Within r2SCAN with semicore states, a Ga atom (bonded to 5 O at 1.85 to 1.99 Å) in amorphous In-Ga-Zn-O (In:Ga:Zn = 3:1:1) (melt-quench model no. 2, without defects) (remark: such values missed their lab check; a learned potential made the glass; the sign means little, as η is near 1) is found to have a NQCC C_Q for Ga-71 of 16.3 MHz.
Within r2SCAN with semicore states, the 96 O atoms in amorphous InGaZnO4 of low density (4.75 g/cm³) (defect-free, quenched sample 6) (remark: such values missed their lab check; a learned potential made the glass) is found to have a ¹⁷O C_Q magnitude averaged over all sites of 4.31 MHz, an average absolute nuclear quadrupole coupling constant (C_Q) of ¹⁷O for the 70 sites with 3-fold metal coordination of 4.96 MHz and an average absolute nuclear quadrupole coupling constant (C_Q) of ¹⁷O for the 26 sites with 4-fold metal coordination of 2.57 MHz.
The reaction O-H* + HfCp(NMe2)3 → O-Hf(C5H5)(NMe2)2* + HNMe2 (first ligand exchange) on hydroxylated m-HfO2(-111), OH_t = 2.3 nm⁻² and OH_br = 2.3 nm⁻² (t = terminal, br = bridging) (cell cross-section 1.31 nm² parallel to the surface) was studied in rev-vdW-DF2//r2SCAN+rVV10 (remark: r2SCAN+rVV10 missed its lab check on barriers; a barrierless path may exist; a higher saddle may lie on the way; a lower path may exist), where its activation energy with respect to the adsorbed reactant equals 0.03 eV and its apparent activation energy (TS relative to the separated reactants) equals -0.70 eV.
Within RPBE ΔSCF on r2SCAN+rVV10 geometries, a C atom (bonded to 3 H and Zn; one of 2 alike) of intact adsorbed ZnMe2 on bare RuAl(110) (coverage 1.00 per nm²) (remark: not checked against measurements; at best metastable, as a reacted form is lower) is found to have a core-level C 1s binding-energy shift (relative to C bonded to 3 H and Zn in gaseous ZnMe2, after adding the adsorbate-free surface's work function) of -1.65 eV.
CH3C* + O* -> CH2C* + OH* on Ni (111) was studied in optB88-vdW//rev-vdW-DF2 (remark: not checked against measurements), where its reaction energy at infinite separation of the adsorbed species equals 0.47 eV.
the aqueous species TeCl5⁻ (distorted tetragonal pyramidal, singlet) was studied in ωB97M-V/SMD//B3LYP-D4 with no outer waters, where its WBI_min(Te–Cl) equals 0.52 and its maximum Te–Cl Wiberg bond index equals 0.82.
Pinacolborane adsorbed on amorphous Al2O3 surface bearing 7.2 OH groups per nm² (cell footprint 1.11 nm²) was studied in transition-state theory on optB88-vdW//r2SCAN+rVV10 (remark: not checked against measurements; includes a surface proton's move; one patch of a glass that a learned potential made; the slab has a lower form), where its Arrhenius activation energy of molecular desorption at 250 °C equals 1.20 eV, its decadic logarithm of the molecular desorption rate constant in s⁻¹ at 150 °C equals 4.1, its decadic logarithm of the molecular desorption rate constant in s⁻¹ at 250 °C equals 6.9, its decadic logarithm of the molecular desorption rate constant in s⁻¹ at 350 °C equals 8.7 and its decadic logarithm of the molecular desorption rate constant in s⁻¹ at 450 °C equals 10.0.
Within scalar-relativistic Hartree-Fock, an isolated neutral Sr–I atom pair (lowest-lying state found, classical elastic scattering, repulsive part of the interaction, vs. relative kinetic energy) (remark: not checked against measurements) is found to have a momentum transfer cross-section σmt at a collision energy of 100 eV of 6.13 Å², a momentum transfer cross-section σmt at a collision energy of 300 eV of 3.60 Å², a momentum transfer cross-section σmt at a collision energy of 1000 eV of 1.91 Å² and a momentum transfer cross-section σmt at a collision energy of 3000 eV of 1.00 Å².